crystal & space group & system & method & remark & binding energy of one added H atom [eV] & volume that one added H atom takes up [Å³] & change of the cell's net moment with one H atom added [μB] \\
\hline
Tm2ZrNi2 & Pnnm & interstitial H & DFT-r2SCAN & 4f moments left out & 1.04 & 0.9 & 0.00 \\